First-principles data

| crystal | case | method | remark | result |
|---|---|---|---|---|
| breaking of the Ge-Si bond in a cluster model of SiGe, GeH(OH)₂-SiH₃, on reaction with NH₂O⁻ in the aqueous phase | with 3 extra explicit water molecules and 1 M etchant, via an associative route | r²SCAN-D4/SMD//B3LYP-D4 | this method missed its lab check | Gibbs free energy of the reactant complex relative to the separated reactants at 25 °C -7.9 kJ mol⁻¹; Gibbs free energy of the first transition state (Ge-O bond formation and H transfer) relative to the separated reactants at 25 °C 11.5 kJ mol⁻¹; Gibbs free energy of the first intermediate (adduct) relative to the separated reactants at 25 °C 5.4 kJ mol⁻¹; Gibbs energy at 25 °C of the second transition state, where the germanium–silicon bond breaks, referenced to infinitely separated reactants 84.6 kJ mol⁻¹; Gibbs free energy change at 25 °C from the separated reactants to the second intermediate, with the bond broken and a new group bonded to the central atom 62.6 kJ mol⁻¹; ΔG(TS3, H transfer) vs. separated reactants at 25 °C 65.9 kJ mol⁻¹ |
| breaking of the Ta-O bond in a cluster model of Ta₂O₅, TaO(OH)₂-OTaO(OH)₂, on reaction with OH⁻ in the aqueous phase | +1 explicit H2O, [etchant] = 1 M, hydrolytic route | ωB97M-V/SMD//B3LYP-D4 | this method missed its lab check; includes the metal's uptake of water; the metal may hold too few waters; with so few waters the separated reactants lie too high, so the etchant seems too reactive; forms with a further bridge, which can be much lower, were left out | Gibbs free energy of the reactant complex relative to the separated reactants at 25 °C -117.3 kJ mol⁻¹; ΔG_TS relative to the free reactants for Ta–O bond scission at 25 °C -69.1 kJ mol⁻¹; Gibbs free energy of the product complex relative to the separated reactants at 25 °C -70.3 kJ mol⁻¹ |
| the aqueous cleavage of the W-O bond of WO2(OH)-OWO2OH (a cluster model of WO3) by Cl⁻ | 3 further explicit waters, etchant at 1 mol/L, a path on which the metal first binds the new group | r²SCAN-D4/SMD//B3LYP-D4 | this method missed its lab check; includes the metal's uptake of water; the metal may hold too few waters; forms with a further bridge, which can be much lower, were left out | Gibbs free energy of the reactant complex relative to the separated reactants at 25 °C -53.8 kJ mol⁻¹; ΔG_TS1 relative to the sum of the isolated reactants (W–Cl bond making, T = 25 °C) -46.4 kJ mol⁻¹; Gibbs free energy change from the separated reactants to the bond-intact intermediate bearing a new non-water ligand on the metal center at 25 °C -57.0 kJ mol⁻¹; Gibbs free energy of the product complex relative to the separated reactants at 25 °C -19.3 kJ mol⁻¹ |
| V-O bond breaking by H2O in the water-solvated VO(OH)₂-OVO(OH)₂ cluster model of V₂O₅ | neat H₂O, hydrolytic route, 3 added explicit H₂O | r²SCAN-D4/SMD//B3LYP-D4 | this method missed its lab check; includes the metal's uptake of water; the metal may hold too few waters; forms with a further bridge, which can be much lower, were left out | Gibbs free energy of the reactant complex relative to the separated reactants at 25 °C 16.5 kJ mol⁻¹; ΔG_TS relative to the free reactants for V–O bond scission at 25 °C 48.3 kJ mol⁻¹ |
| Si–C bond cleavage in the SiC or SiCO cluster model SiF₃-CH₂Si(OH)₃ by HF₂⁻ in aqueous solution | with 3 extra explicit water molecules and 1 M etchant, via an associative route | ωB97M-V/C-PCM//B3LYP-D4 | this method missed its lab check | Gibbs free energy of the reactant complex relative to the separated reactants at 25 °C 7.7 kJ mol⁻¹; Gibbs free energy of the first transition state (Si-F bond formation and H transfer) relative to the separated reactants at 25 °C 15.1 kJ mol⁻¹; Gibbs free energy of the first intermediate (adduct) relative to the separated reactants at 25 °C -9.0 kJ mol⁻¹; ΔG_TS2 (Si-F bond forming + H transfer, T = 25 °C, relative to the free reactants) 33.6 kJ mol⁻¹; ΔG(IM2) relative to isolated reactants (adduct, T = 25 °C) 21.3 kJ mol⁻¹; Gibbs energy of the third transition state relative to the separated reactants (Si-C breaks and 3 H transfers, 25 °C) 100.5 kJ/mol |
| the aqueous cleavage of the Si-O bond of Si(NH2)(OH)2-OSiH3 (a cluster model of silicon oxynitride) by H3PO4 with H3O⁺ | 3 further explicit waters, etchant at 1 mol/L, its parts already together, associative path | PBE0-D3(BJ)/SMD//B3LYP-D4 | this method missed its lab check | Gibbs free energy of the reactant complex relative to the separated reactants at 25 °C -19.7 kJ mol⁻¹; ΔG_TS1 relative to the sum of the isolated reactants (Si–O bond making, T = 25 °C) 17.5 kJ mol⁻¹; Gibbs free energy of the first intermediate (adduct) relative to the separated reactants at 25 °C -2.1 kJ mol⁻¹; ΔG(separated reactants → transition state 2) for forming the Si–O bond at 25 °C 39.3 kJ mol⁻¹; ΔG(IM2) relative to isolated reactants (adduct, T = 25 °C) 0.5 kJ mol⁻¹; ΔG(TS3, H transfer) vs. separated reactants at 25 °C 0.5 kJ mol⁻¹ |
| rupture of the Si-O bond in Si(OH)₃-OC(O)CH₃, a deposited SiO₂ cluster model, by HF (aq) | with 3 extra explicit water molecules and 1 M etchant, via an associative route | LC-ωPBE-D3(BJ)/SMD//B3LYP-D4 | this method missed its lab check | Gibbs free energy of the reactant complex relative to the separated reactants at 25 °C 17.0 kJ mol⁻¹; relative Gibbs free energy of TS1 (Si-F bond forming and 2 H transfers, 25 °C, separated reactants set to zero) 41.0 kJ mol⁻¹; Gibbs free energy of the first intermediate (adduct) relative to the separated reactants at 25 °C 12.8 kJ mol⁻¹; relative Gibbs energy of TS2 (hydrogen transfer, 25 °C, separated reactants as zero) 9.4 kJ mol⁻¹; ΔG(IM2) relative to isolated reactants (adduct, T = 25 °C) 8.9 kJ mol⁻¹; Gibbs free energy of the product complex relative to the separated reactants at 25 °C -21.4 kJ mol⁻¹ |
| the aqueous cleavage of the Ti-O bond of TiF3-OSi(OH)3 (a cluster model of a silicate of Ti) by HF with H3O⁺ | 3 further explicit waters, etchant at 1 mol/L, its parts already together, a path on which the metal first binds the new group | r²SCAN-D4/SMD//B3LYP-D4 | this method missed its lab check; includes the metal's uptake of water; the metal may hold too few waters; forms with a further bridge, which can be much lower, were left out | Gibbs free energy of the reactant complex relative to the separated reactants at 25 °C -10.7 kJ mol⁻¹; Gibbs free energy of the first transition state (Ti-F bond formation and H transfer) relative to the separated reactants at 25 °C 6.1 kJ mol⁻¹; relative Gibbs energy of intermediate 1 (bond intact, new group other than H2O on the metal center, 25 °C, separated reactants = 0) -31.4 kJ mol⁻¹; relative Gibbs energy of TS2 (hydrogen transfer, 25 °C, separated reactants as zero) -30.0 kJ mol⁻¹; relative free energy of the bond-intact second intermediate bearing a new non-aqua ligand on the metal (25 °C, sum of isolated reactants set to zero) -33.5 kJ mol⁻¹; TS3 free energy vs. free reactants (Ti-O bond rupture, 25 °C) -2.1 kJ mol⁻¹ |
| breaking of the Ga-N bond in a cluster model of GaN, GaF₂(H₂O)-NHGa(OH)₂(H₂O), on reaction with OH⁻ in the aqueous phase | microsolvated by 3 additional H2O, c(etchant) = 1 mol/L, bond hydrolysis | r²SCAN-D4/SMD//B3LYP-D4 | this method missed its lab check; includes the metal's uptake of water; the metal may hold too few waters; forms with a further bridge, which can be much lower, were left out | Gibbs free energy of the reactant complex relative to the separated reactants at 25 °C -64.6 kJ mol⁻¹; ΔG_TS relative to the free reactants for Ga–N bond scission at 25 °C -11.0 kJ mol⁻¹; Gibbs free energy of the product complex relative to the separated reactants at 25 °C -73.4 kJ mol⁻¹ |
| the aqueous cleavage of the Hf-O bond of Hf(OH)3-OZr(OH)3 (a cluster model of doped or mixed HfO2) by H2O2 (keeping its O-O bond) | 3 further explicit waters, etchant at 1 mol/L, a path on which the metal first binds the new group | LC-ωPBE-D3(BJ)/SMD//B3LYP-D4 | this method missed its lab check; includes the metal's uptake of water; the metal may hold too few waters; forms with a further bridge, which can be much lower, were left out | Gibbs free energy of the reactant complex relative to the separated reactants at 25 °C -73.4 kJ mol⁻¹; ΔG_TS1 relative to the sum of the isolated reactants (Hf–O bond making, T = 25 °C) -54.8 kJ mol⁻¹; relative Gibbs energy of intermediate 1 (bond intact, new group other than H2O on the metal center, 25 °C, separated reactants = 0) -86.1 kJ mol⁻¹; relative free energy of the bond-intact second intermediate bearing a new non-aqua ligand on the metal (25 °C, sum of isolated reactants set to zero) -105.1 kJ mol⁻¹; IM3 free energy (ΔG) measured from the separate reactants at 25 °C with a new group other than water attached to the metal before bond cleavage -103.2 kJ mol⁻¹ |
| the aqueous cleavage of the Si-O bond of Si(NH2)2(OH)-OSiH3 (a cluster model of silicon oxynitride) by F⁻ with NH4⁺ | 3 further explicit waters, etchant at 1 mol/L, its parts already together, associative path | ωB97M-V/C-PCM//B3LYP-D4 | this method missed its lab check | Gibbs free energy of the reactant complex relative to the separated reactants at 25 °C 17.2 kJ mol⁻¹; Gibbs free energy of the first transition state (Si-O bond formation and H transfer) relative to the separated reactants at 25 °C 60.6 kJ mol⁻¹; Gibbs free energy of the first intermediate (adduct) relative to the separated reactants at 25 °C 0.8 kJ mol⁻¹; relative Gibbs energy of TS2 (hydrogen transfer, 25 °C, separated reactants as zero) 37.7 kJ mol⁻¹; ΔG(IM2) relative to isolated reactants (adduct, T = 25 °C) -3.0 kJ mol⁻¹; ΔG(TS3, Si–F formation) vs. separated reactants at 25 °C 30.7 kJ mol⁻¹ |
| the aqueous cleavage of the Si-O bond of Si(CH3)2-O in the ring Si(CH3)2O(SiH2O)2 (a cluster model of a low-k organosilicate) by HF2⁻ | 3 further explicit waters, etchant at 1 mol/L, associative path | ωB97M-V/C-PCM//B3LYP-D4 | this method missed its lab check | Gibbs free energy of the reactant complex relative to the separated reactants at 25 °C 36.4 kJ mol⁻¹; ΔG_TS1 relative to the sum of the isolated reactants (Si–F bond making, T = 25 °C) 94.0 kJ mol⁻¹; Gibbs free energy of the intermediate (adduct) relative to the separated reactants at 25 °C 71.1 kJ mol⁻¹; ΔG(separated reactants → TS2) for Si–O bond cleavage with transfer of hydrogen at 25 °C 69.0 kJ mol⁻¹; Gibbs free energy of the product complex relative to the separated reactants at 25 °C 21.2 kJ mol⁻¹ |
| the aqueous cleavage of the Ga-N bond of GaF2(H2O)-NHGa(OH)2(H2O) (a cluster model of GaN) by F⁻ | 3 further explicit waters, etchant at 1 mol/L, a path on which the metal first binds the new group | ωB97M-V/C-PCM//B3LYP-D4 | this method missed its lab check; includes the metal's uptake of water; the metal may hold too few waters; forms with a further bridge, which can be much lower, were left out | Gibbs free energy of the reactant complex relative to the separated reactants at 25 °C -30.8 kJ mol⁻¹; ΔG_TS1 relative to the sum of the isolated reactants (Ga–F bond making, T = 25 °C) -7.3 kJ mol⁻¹; Gibbs free energy change from the separated reactants to the bond-intact intermediate bearing a new non-water ligand on the metal center at 25 °C -36.5 kJ mol⁻¹; Gibbs energy at 25 °C of the second transition state, where the gallium–nitrogen bond breaks, referenced to infinitely separated reactants 22.9 kJ mol⁻¹; Gibbs free energy of the product complex relative to the separated reactants at 25 °C -42.9 kJ mol⁻¹ |
| H₃PO₄-mediated W–O bond scission in the WO₃ model cluster WO₂(OH)-OWO₂OH in water | no additional explicit waters, 1 M etchant, path with the incoming group binding the metal first | r²SCAN-D4/SMD//B3LYP-D4 | this method missed its lab check; includes the metal's uptake of water; the metal may hold too few waters; forms with a further bridge, which can be much lower, were left out | Gibbs free energy of the reactant complex relative to the separated reactants at 25 °C -14.6 kJ mol⁻¹; ΔG_TS1 relative to the sum of the isolated reactants (W–O bond making, T = 25 °C) -5.6 kJ mol⁻¹; relative Gibbs energy of intermediate 1 (bond intact, new group other than H2O on the metal center, 25 °C, separated reactants = 0) -23.3 kJ mol⁻¹; ΔG(separated reactants → transition state 2) for forming the W–O bond at 25 °C -7.6 kJ mol⁻¹; relative free energy of the bond-intact second intermediate bearing a new non-aqua ligand on the metal (25 °C, sum of isolated reactants set to zero) -19.0 kJ mol⁻¹; Gibbs free energy of the product complex relative to the separated reactants at 25 °C 6.8 kJ mol⁻¹ |
| HF-mediated Al–As bond scission in the AlAs model cluster Al(OH)₂(H₂O)-AsH₂ in water | 3 additional explicit water molecules, 1 M etchant, pathway in which the metal first binds the incoming group | ωB97M-V/SMD//B3LYP-D4 | this method missed its lab check; includes the metal's uptake of water; the metal may hold too few waters | Gibbs free energy of the reactant complex relative to the separated reactants at 25 °C -11.0 kJ mol⁻¹; relative Gibbs free energy of TS1 (Al-F bond forming and 2 H transfers, 25 °C, separated reactants set to zero) 18.1 kJ mol⁻¹; relative Gibbs energy of intermediate 1 (bond intact, new group other than H2O on the metal center, 25 °C, separated reactants = 0) -46.3 kJ mol⁻¹; ΔG(TS2, 2 H transfers) vs. separated reactants at 25 °C 6.3 kJ mol⁻¹; relative free energy of the bond-intact second intermediate bearing a new non-aqua ligand on the metal (25 °C, sum of isolated reactants set to zero) -61.8 kJ mol⁻¹; TS3 free energy vs. free reactants (Al-As bond rupture, 25 °C) -60.1 kJ mol⁻¹ |
| HF(aq) cleavage of Si-O in Si(C₆H₅)(OH)₂-OSiH₃, a model cluster for a low-k film or a monolayer of silane | with 3 extra explicit water molecules and 1 M etchant, via an associative route | r²SCAN-D4/SMD//B3LYP-D4 | this method missed its lab check | Gibbs free energy of the reactant complex relative to the separated reactants at 25 °C 5.1 kJ mol⁻¹; ΔG_TS1 relative to the sum of the isolated reactants (Si–F bond making, T = 25 °C) 47.3 kJ mol⁻¹; Gibbs free energy of the first intermediate (adduct) relative to the separated reactants at 25 °C 39.0 kJ mol⁻¹; ΔG(IM2) relative to isolated reactants (adduct, T = 25 °C) 36.6 kJ mol⁻¹; TS3 free energy vs. free reactants (Si-O bond rupture, 25 °C) 41.7 kJ mol⁻¹; Gibbs free energy of the product complex relative to the separated reactants at 25 °C 4.6 kJ mol⁻¹ |